First-principles data

Boltzmann equation in the hybrid HSE06 run on BeAl2SiO6 [P42/nmc], temperature: 300 finished: average lattice thermal conductivity at 300 K from the Boltzmann transport equation (HSE06) = 37.64 W/(m·K), lowest directional lattice thermal conductivity at 300 K from the Boltzmann transport equation with HSE06 = 24.34 W/(m·K), lattice thermal conductivity anisotropy ratio κ_max/κ_min at 300 K (BTE, HSE06) = 1.82, mean relative phonon linewidth at 300 K (BTE, HSE06) = 0.50 %, coherence fraction κ_C/κ_L at 300 K (HSE06, BTE) = 2.83 %
Boltzmann equation in the hybrid HSE06 run on cesium barium copper oxide (CsBaCuO2) [Pnma], temperature: 300 finished: average lattice thermal conductivity at 300 K from the Boltzmann transport equation (HSE06) = 1.60 W/(m·K), lowest directional lattice thermal conductivity at 300 K from the Boltzmann transport equation with HSE06 = 1.34 W/(m·K), lattice thermal conductivity anisotropy ratio κ_max/κ_min at 300 K (BTE, HSE06) = 1.29, mode-averaged phonon linewidth normalized by frequency at 300 K with the HSE06 hybrid functional = 4.3 %, off-diagonal share of the phonon thermal conductivity at 300 K calculated with HSE06 = 15 %
Boltzmann equation in the hybrid HSE06 run on Be2SiO4 [I-42d], temperature: 300 finished: average lattice thermal conductivity at 300 K from the Boltzmann transport equation (HSE06) = 84.73 W/(m·K), smallest eigenvalue of the HSE06 κ_l tensor at 300 K = 83.6 W/(m·K), lattice thermal conductivity anisotropy ratio κ_max/κ_min at 300 K (BTE, HSE06) = 1.02, mean relative phonon linewidth at 300 K (BTE, HSE06) = 0.31 %, coherence fraction κ_C/κ_L at 300 K (HSE06, BTE) = 0.80 %
Boltzmann equation in the hybrid HSE06 run on NaGa3SnP4 [P3m1], temperature: 300 finished: average lattice thermal conductivity at 300 K from the Boltzmann transport equation (HSE06) = 7.93 W/(m·K), lowest directional lattice thermal conductivity at 300 K from the Boltzmann transport equation with HSE06 = 1.34 W/(m·K), lattice thermal conductivity anisotropy ratio κ_max/κ_min at 300 K (BTE, HSE06) = 8.38, mean relative phonon linewidth at 300 K (BTE, HSE06) = 1.01 %, coherence fraction κ_C/κ_L at 300 K (HSE06, BTE) = 0.98 %
Boltzmann equation in the hybrid HSE06 run on Cu3OF4 [C2/c], temperature: 300 (remark: without scattering by spins) finished: average lattice thermal conductivity at 300 K from the Boltzmann transport equation (HSE06) = 4.57 W/(m·K), lowest directional lattice thermal conductivity at 300 K from the Boltzmann transport equation with HSE06 = 1.89 W/(m·K), lattice thermal conductivity anisotropy ratio κ_max/κ_min at 300 K (BTE, HSE06) = 4.08
Boltzmann equation in the hybrid HSE06 run on HgGa2SiP4 [Pmn21], temperature: 300, grain: 50 finished: average lattice thermal conductivity at 300 K from the Boltzmann transport equation (HSE06) = 12.01 W/(m·K), lowest directional lattice thermal conductivity at 300 K from the Boltzmann transport equation with HSE06 = 10.17 W/(m·K), lattice thermal conductivity anisotropy ratio κ_max/κ_min at 300 K (BTE, HSE06) = 1.33, mean relative phonon linewidth at 300 K (BTE, HSE06) = 0.69 %, coherence fraction κ_C/κ_L at 300 K (HSE06, BTE) = 0.62 %, directionally averaged HSE06 κ_L at 300 K with 50 nm grains = 2.9 W/(m·K)
Boltzmann equation in the hybrid HSE06 run on NiAs-type MgTe [P63/mmc], temperature: 300 finished: average lattice thermal conductivity at 300 K from the Boltzmann transport equation (HSE06) = 2.54 W/(m·K), lowest directional lattice thermal conductivity at 300 K from the Boltzmann transport equation with HSE06 = 2.17 W/(m·K), lattice thermal conductivity anisotropy ratio κ_max/κ_min at 300 K (BTE, HSE06) = 1.51, mean relative phonon linewidth at 300 K (BTE, HSE06) = 5.41 %, coherence fraction κ_C/κ_L at 300 K (HSE06, BTE) = 5.52 %
Boltzmann equation in the hybrid HSE06 run on calcium cobalt oxide (CaCo5O10) [C2/c], temperature: 300 (remark: without scattering by spins, k-mesh untested) finished: average lattice thermal conductivity at 300 K from the Boltzmann transport equation (HSE06) = 27.08 W/(m·K), lowest directional lattice thermal conductivity at 300 K from the Boltzmann transport equation with HSE06 = 2.26 W/(m·K), lattice thermal conductivity anisotropy ratio κ_max/κ_min at 300 K (BTE, HSE06) = 19.58